We ran LAK on r2SCAN geometries on a Zn atom (bonded to 4 O at 1.92 to 2.05 Å) in In-Ga-Zn oxide (amorphous, 1:4:1 metal atomic ratio) (quenched sample no. 6, free of defects) (remark: such values missed their lab check; a learned potential made the glass) and found that its quadrupole coupling C_Q of ⁶⁷Zn is 24.0 MHz.
When the reaction NH2(g) + H* → NH3(g) (abstraction by a radical) at a surface Si atom on H:3C-SiC(001) (2×1 reconstruction) (surface cell area 1.52 nm²) is calculated with r2SCAN+rVV10, the zero-point correction to the transition-state energy (relative to the separated reactants) is 0.03 eV and the zero-point correction to the reaction energy (from the separated reactants to the separated products) is 0.18 eV.
We ran r2SCAN+rVV10 on the (0001) face of beta-Si<sub>3</sub>N<sub>4</sub> bearing, per square nanometer, 6.0 F and 6.0 NH, then modified by adsorption of 4.0 HF per square nanometer (surface unit cell of 1.50 nm²) (remark: a rebuilt layer, which a real surface needn't reach) and found that its number of broken back bonds in the cell is 5.
We ran r2SCAN on HSE06 geometries on N on O's site next to Zn on Sn's site in rutile SnO2 [P42/mnm] (charge +2, spin 1/2, about C1 symmetry, nucleus: Sn with 6 O at 2.03 to 2.30 Å, 3.34 Å from the atom with the most spin) (remark: the isotropic part lacks core polarization) and found that its isotropic ¹¹⁹Sn hyperfine coupling a is -71.0 MHz and its axial ¹¹⁹Sn hyperfine coupling b (A∥ = a + 2b) is -2.79 MHz.
We ran harmonic transition-state theory on rev-vdW-DF2 on the elementary step cyclo[CCHCHCHCH]* → cyclo[CCCHCHCH]* + H* on D0₂₃-type ZrAl<sub>3</sub>(110) with Al termination (remark: this method missed its lab check on barriers) and found that its log10 of the forward rate constant in s⁻¹ (200 °C) is 3.9, its log10 of the forward rate constant in s⁻¹ (300 °C) is 5.4, its log10 of the forward rate constant in s⁻¹ (400 °C) is 6.5 and its log10 of the backward rate constant in s⁻¹ (300 °C, per site at unit coverages) is 4.5.
When a C atom (bonded to 3 H and N; one of 2 alike) of intact adsorbed SiMe3(NMe2) on bare Pt(111) (coverage 0.94 per nm²) is calculated with r2SCAN+rVV10, the shortest bond length C-H is 1.09 Å, the longest bond length C-H is 1.10 Å, the bond length C-N is 1.49 Å and the height above the adsorbate-free surface's top heavy atom is 2.9 Å.
When Ge at the coincidence interface of Rh(111) with N-terminated TiN(111) (one solute atom per 1.00 nm², matched at 16:13 surface cells, rotated by 13.9°, TiN strained by -0.4% and -0.4%) is calculated with r²SCAN (remark: not checked against measurements; an idealized interface, with no sites tried inside the TiN; the host has moments that may be an artifact), the free-surface segregation energy from a substitutional site in bulk Rh (negative if bound) (solute on the Rh fracture surface) is -1.03 eV.
When a Ga atom (bonded to 4 O; 3.86 Å from the defect) at interstitial H (charge -1; as a hydroxyl; nearest metals Ga at 2.5 Å, In at 2.7 Å, Ga at 2.8 Å, Ga at 3.0 Å and In at 3.1 Å) in In-Ga-O in the amorphous phase (In:Ga at. ratio 1:2) is calculated with r²SCAN (remark: such values missed their lab check; a learned potential made the glass; metals trap two of the electrons, and in HSE06 such forms are almost never as stable as charge +1), the quadrupole coupling C_Q of ⁷¹Ga is 23.6 MHz and the field-gradient asymmetry η is 0.53.
When the aqueous cleavage of the Ge-Ge bond of GeH(GeH3)(OH)-GeH3 (a cluster model of germanium) by NH2O⁻ (3 further explicit waters, etchant at 1 mol/L, associative path) is calculated with ωB97M-V/SMD//B3LYP-D4 (remark: this method missed its lab check; no saddle was found, so a constrained structure stands in for it), the electronic energy of the first transition state relative to the separated reactants (Ge-O forms) is -31.6 kJ/mol.
We ran RPBE ΔSCF on r2SCAN+rVV10 geometries on a surface Ti atom (bonded to 8 Si, and to N of the adsorbate; 0.1 Å above the adsorbate-free surface's top heavy atom; one of 2 alike) beside reacted TiCp(NMe2)3 (split into C6H18N3Ti (on Si and Ti) and C5H5 (on Ti)) on bare C54-TiSi2(001) (coverage 0.64 per nm²) (remark: its lab check passed, but had no case like this; the thin slab distorts; the surface is metastable, as it has a lower form; its calibration, in a metal, may not carry over; other products may be lower) and found that its core-level Ti 2p3/2 binding energy (from the Fermi level, calibrated to one measured line) is 454.07 eV.
We ran r2SCAN on HSE06 geometries on N on O's site next to Si on La's site in hexagonal La2O3 [P-3m1] (charge +3, spin 1/2, on the O site with 4 La at a mean 2.39 Å, about C1 symmetry, nucleus: Si with 3 O at 1.63 to 1.64 Å and 1 N at 1.82 Å, part of the defect, 1.82 Å from the atom with the most spin) (remark: the isotropic part lacks core polarization) and found that its isotropic ²⁹Si hyperfine coupling a is 26.9 MHz and its axial ²⁹Si hyperfine coupling b (A∥ = a + 2b) is -1.02 MHz.
When an ordered monolayer of the phosphonic acid C4H11O3P (R-PO(OH)2 → RPO3H* + ½ H2, R = butyl) on pristine Nb(110) (areal density 3.72 nm⁻², 2-molecule supercell) is calculated with rev-vdW-DF2 (remark: this kind of calculation missed its lab check), the monolayer thickness (from the uncoated surface's top atom to the molecules', not counting H) is 6.9 Å.
When decohesion between adjacent (100) planes in lithium fluoride LiF [Fm-3m] (lithium and fluorine in the top layer of each fracture surface, split between planes spaced 1.99 Å apart) is calculated with r²SCAN (remark: may be a few % off, from the grid), the traction (at a rigid opening of 0.6 Å) is 7.46 GPa.
We ran rev-vdW-DF2 on Ru(Me-amd)2(CO)2 adsorbed on Ru(10-15) precovered with 5.9 CH3 per nm² (1.69 nm² cell, Me-amd: N,N'-dimethylacetamidinate) (remark: this method missed its lab check on clean surfaces; the layer rearranges into a higher form than its reference, and a lower one may exist; the search may have missed a lower arrangement of the layer) and found that its adsorption energy (negative if bound) is -2.02 eV.
When W(CO)6 adsorbed on fluorinated bixbyite Y2O3(111), with 3.1 bridging F per nm² (coverage 0.52 per nm², intact) is calculated with r2SCAN+rVV10, the deformation energy of the surface is 1.28 eV, the deformation energy of the adsorbate is 1.94 eV, the interaction energy of the deformed adsorbate and surface is -4.52 eV and the nonlocal dispersion term of the adsorption energy is -0.59 eV.
We ran PBEsol on HSE06 geometries on K incorporated on the Ga sublattice in β-Ga<sub>2</sub>O<sub>3</sub> [C2/m] (charge -1, spin 1/2, on the Ga site with 6 O at a mean 2.00 Å, about C1 symmetry, nucleus: O with 2 Ga at 1.91 to 2.08 Å and 1 K at 2.35 Å, with the most spin) (remark: this charge is never the stable one) and found that its isotropic ¹⁷O hyperfine coupling a is -33.6 MHz, its axial ¹⁷O hyperfine coupling b (A∥ = a + 2b) is -85.4 MHz, its quadrupole coupling eQVzz/h of ¹⁷O is -7.11 MHz and its net spin on the atom (in its Voronoi cell) is 0.575 electrons.
We ran LAK on r2SCAN geometries on a Zn atom (bonded to 5 O; 3.99 Å from the defect) at an O vacancy (charge +2; the missing O was bonded to 4 Zn; nearest metals Zn at 2.0 Å, Zn at 2.1 Å, Zn at 2.1 Å, Zn at 2.3 Å and Ga at 3.3 Å) in In-Ga-Zn oxide (amorphous, 5:1:6 metal atomic ratio) (remark: such values missed their lab check; a learned potential made the glass; the sign means little, as η is near 1) and found that its quadrupole coupling C_Q of ⁶⁷Zn is -20.5 MHz.
When an O atom (bonded to Mo, and to C of the surface) of intact adsorbed MoO2Cl2 on bare diamond(100), with symmetric dimers (2×1) (coverage 0.99 per nm²) is calculated with HSE06 ΔSCF on r2SCAN+rVV10 geometries (remark: not checked against measurements; partly dissociated, with a bond stretched by over 18%), the core-level O 1s binding-energy shift (relative to O bonded to Mo in gaseous MoO2Cl2) is -1.47 eV.
We ran RPBE on r2SCAN geometries on Hf substituted at the Ru position in non-crystalline Ru<sub>37</sub>Ta<sub>37</sub>N<sub>26</sub> (site-averaged) (remark: not checked against measurements; a learned potential made the glass; only 2 sites gave a value) and found that its substitution energy (against bulk Hf and bulk Ru) is -0.39 eV.
When an ordered monolayer of the thiol C12H26S (R-SH → RS* + H*, R = dodecyl, H* on a surface anion) on Al<sub>2</sub>O<sub>3</sub>(1-102) (α phase, clean surface) (areal density 4.11 nm⁻², 1-molecule supercell) is calculated with rev-vdW-DF2, the number of gauche bonds in the tails is 0 per cell, the mean number of bonds to the surface is 1 per molecule and the bond length from the molecule's S to the surface's Al is 2.31 Å.
We ran optB88-vdW//rev-vdW-DF2 on CCCHCHCC(ads) → CHCHCC(ads) + C2(ads) on mixed-terminated (Si/Ti) Ti<sub>5</sub>Si<sub>3</sub>(0001) (remark: the same calculation in rev-vdW-DF2 missed its lab check; the program warned about an electronic state) and found that its activation barrier from the adsorbed reactant is 1.12 eV.
When a surface Al atom (bonded to 7 Al, and to N of the adsorbate; level with the adsorbate-free surface's top heavy atom) beside the adsorbed product of the step N2H4 → NHNH2* + H* (N2H4 dissociates at a bond to H) on pristine Al(111) (at a coverage of 0.91/nm²) is calculated with RPBE ΔSCF on r2SCAN+rVV10 geometries (remark: its lab check passed, but had no case like this; the product may have lower forms), the core-level Al 2p3/2 binding energy (from the Fermi level, calibrated to one measured line) is 72.95 eV and the core-level Al 2p3/2 binding-energy shift (relative to the substrate's own line) is 0.30 eV.
When interstitial F in amorphous In-Ga-Zn oxide (In:Ga:Zn = 2:2:1) (at a site where it rests at charge -1 as a fluoride ion, with F bonded to In at 2.18 Å, In at 2.32 Å, Fermi level at the conduction band minimum, against ½F2) is calculated with HSE (remark: a learned potential made the glass; not checked against measurements; one site in one model), the formation energy (charge -1) is -3.31 eV.
When the first intermediate in the aqueous cleavage of the Mo-N bond of MoO2(OH)-NHMoO2OH (a cluster model of the oxidised surface of a nitride of Mo) by H2O2 (keeping its O-O bond) (3 further explicit waters, etchant at 1 mol/L, a path on which the metal first binds the new group; at this point: with the bond whole and a new group other than water on the metal) is calculated with B3LYP-D4/C-PCM, the Mo-N distance (bond to the leaving group) is 2.202 Å.
We ran optB88-vdW//rev-vdW-DF2 on MoH2Cp2 adsorbed on Mo(110) precovered with 10.3 CO per nm² (1.75 nm² surface supercell) (remark: the same calculation in rev-vdW-DF2 missed its lab check on clean surfaces; an adsorbate's ring lies on the surface, and has nearly left its metal; an adsorbed state may be short-lived; it may split as it lands) and found that its change in adsorption energy from the clean surface (positive if weaker) is 2.63 eV.
When TS2 of the H<sub>2</sub>O<sub>2</sub>-mediated Hf-O bond cleavage in water for the HfO<sub>2</sub> model cluster Hf(OH)F<sub>2</sub>-OHf(OH)<sub>3</sub>, with no O-O cleavage in H<sub>2</sub>O<sub>2</sub> (3 further explicit waters, etchant at 1 mol/L, a path on which the metal first binds the new group; at this point: H transfer) is calculated with ωB97M-V/SMD//B3LYP-D4, the Hf-O Wiberg bond order (bond to the leaving group) is 0.43, the intrinsic atomic orbital charge on the central Hf is 1.81 e and the intrinsic atomic orbital charge on the leaving O is -0.79 e.
When the reaction Si-H* + InMe3 → Si-InMe2* + CH4 (ligand exchange on a hydrogen-ended surface) on H-terminated Si(110) (one H per surface Si atom) (1.25 nm² surface cell) is calculated with RPBE//r2SCAN+rVV10 (remark: not checked against measurements), the activation barrier (from the adsorbed state) is 1.38 eV, the transition-state energy (relative to the separated reactants) is 1.60 eV, the reverse barrier (from the adsorbed products) is 2.23 eV and the overall barrier (largest rise from any state to a later one, desorption included) is 1.60 eV.
When [WO<sub>3</sub>(OH)]⁻ + C<sub>2</sub>H<sub>4</sub>O<sub>3</sub> = [WO<sub>2</sub>(C<sub>2</sub>H<sub>2</sub>O<sub>3</sub>)(OH)]⁻ + H<sub>2</sub>O (aqueous) (ligand, in any protonation state: glycolate) is calculated with r2SCAN-D4/SMD//B3LYP-D4 with no outer waters (remark: not checked against measurements, and ωB97M-V/SMD's mean absolute error on binding constants is 9.3 log units), the log10 of the equilibrium constant at 25 °C is 6.8.
We ran RPBE//rev-vdW-DF2 on the reaction Rh(C2H4)2(Cp)* → Rh(cyclo[CCHCHCHCH])(C2H4)2* + H* on Rh(211) precovered with 1.7 (Cp) per nm² (1.78 nm² surface supercell) (remark: the layer rearranges into a higher form than its reference, and a lower one may exist; an adsorbate's ring lies on the surface, and has nearly left its metal; an adsorbed state may be short-lived; the search may have missed a lower arrangement of the layer; the reactant is unbound in this method, so this means little) and found that its activation barrier from the adsorbed reactant is 0.91 eV.
We ran r2SCAN ΔSCF on r2SCAN+rVV10 geometries on an N atom (in C2H6N; bonded to 2 C, and to 2 Pd of the surface) of the adsorbed product of the step Ti(NMe2)4 → Ti(NMe2)3* + NMe2* on pristine Pd(111) (at a coverage of 0.95/nm²) (remark: its lab check passed, but had no case like this; the product may have lower forms) and found that its core-level N 1s binding energy (from the Fermi level, calibrated to one measured line) is 397.85 eV.
We ran r2SCAN+rVV10 on the reaction O-H* + WF6 → O-WF5* + HF (first ligand exchange) on dried amorphous SiO2, with strained, exposed Si and 1.4 free OH per nm² (1.45 nm² surface cell) (remark: not checked against measurements; may bind too strongly, as part of the slab is held; one patch of a glass that a learned potential made) and found that its adsorption energy before reaction (negative if bound) is -0.52 eV.
We ran HSE on a defect pair of Ti incorporated on the Al sublattice and Zr incorporated on the Al sublattice in wurtzite AlN [P6<sub>3</sub>mc] (charge -1, spin 1/2, about Cs symmetry, nucleus: N with 2 Al at 1.80 Å, 1 Ti at 2.05 Å and 1 Zr at 2.09 Å, 2.09 Å from the atom with the most spin) (remark: the ground state is unsure) and found that its isotropic ¹⁴N hyperfine coupling a is -2.25 MHz, its axial ¹⁴N hyperfine coupling b (A∥ = a + 2b) is 1.20 MHz, its quadrupole coupling eQVzz/h of ¹⁴N is -0.99 MHz, its field-gradient asymmetry η is 0.01, its net spin on the atom (in its Voronoi cell) is 0.040 electrons and its net s spin on the atom (in its PAW sphere) is -0.001 electrons.